| Compound | Space group | Theory | Formation energy [eV/atom] | experimental value |
|---|---|---|---|---|
| Ge1 S2 | Fd-3m | r2SCAN+rVV10 | -0.27 | Ge1 S2 (phase not stated): formation enthalpy = -125.4 kJ/mol, or -0.4332 eV/atom (298 K) |